Simulation summary

ScHfZrZn3 in I4/mmm, tetragonal | PET-MAD-S 1.6 (machine-learned potential) | transverse speed of sound in a polycrystal 1.921 km/s | elastic Debye temperature 245.1 K
IrCo4Ni3 in P3m1 | r2SCAN | transverse speed of sound in a polycrystal 3.100 km/s | elastic Debye temperature 458.6 K
Zr2RuRh in Amm2, orthorhombic | PBEsol | transverse speed of sound in a polycrystal 2.528 km/s | elastic Debye temperature 326.8 K
AgZnHgGaS2Se2 in Cm, monoclinic | SevenNet-0 (machine-learned potential) | transverse speed of sound in a polycrystal 1.599 km/s | elastic Debye temperature 184.1 K
Sc4Ni3PtSe14 in R-3m | PET-OMat-S (machine-learned potential) | transverse speed of sound in a polycrystal 2.142 km/s | elastic Debye temperature 258.8 K
In2TaNbO8 in P2, monoclinic | r2SCAN | transverse speed of sound in a polycrystal 3.174 km/s | elastic Debye temperature 460.8 K
Cu2AlGaBr8 in C2 | PET-OMat-S (machine-learned potential) | transverse speed of sound in a polycrystal 1.186 km/s | elastic Debye temperature 121.8 K
Sn3Si2 in Imma, orthorhombic | PBEsol | transverse speed of sound in a polycrystal 2.474 km/s | elastic Debye temperature 269.3 K
Hg3Zn3SeS3Te2 in Cm, monoclinic | PET-OMat-S (machine-learned potential) | transverse speed of sound in a polycrystal 1.716 km/s | elastic Debye temperature 190.4 K
Mg2Sn2GeO8 in C2, monoclinic | rigid-ion Morse (force field) | transverse speed of sound in a polycrystal 2.621 km/s | elastic Debye temperature 386.1 K
Sn4SeSTe2 in Pm | PET-MAD-S 1.6 (machine-learned potential) | transverse speed of sound in a polycrystal 1.440 km/s | elastic Debye temperature 152.7 K
Mg2MnCoNi4N2 in I4/mmm, tetragonal | SevenNet-0 (machine-learned potential) (remark: not the ground state) | transverse speed of sound in a polycrystal 1.982 km/s | elastic Debye temperature 297.7 K